ScGe₂InTe₅ (P3m1) | rev-vdW-DF2 | density of states N(E) averaged over approximately EF ± 0.2 eV 0.174 states/eV per atom
PtCu₃Al₆ (P3m1), +2.4% biaxial strain in the (0001) plane, other dimensions held | BEEF-vdW | density of states N(E) averaged over approximately EF ± 0.2 eV 0.313 states/eV per atom | E_strain 13.12 meV per atom | mean biaxial stress (tension positive) 5.311 GPa
Ru₂PtPdNi₄ (Pmm2), on the lattice of Fe2PtPdNi4 | r²SCAN | density of states N(E) averaged over approximately EF ± 0.2 eV 1.560 states/eV per atom
ordered Ge₀.₅Si₀.₅C (R3m), at 4.5 GPa | HSE | density of states N(E) averaged over approximately EF ± 0.2 eV 0.145 states/eV per atom